HSE gives V_O defect in amorphous In-Ga-Zn oxide, In/Ga/Zn = 1/3/2 (structure 3, 168 atoms per cell) (remark: a learned potential made the glass; not checked against measurements) a long-range E_m from the lowest-energy site in the +2 charge state of 1.30 eV.